DFT results

Calculations on Co2GaGe2 (P-3m1) with DFT (PBEsol) yield a formation energy per atom of -0.28 eV atom⁻¹.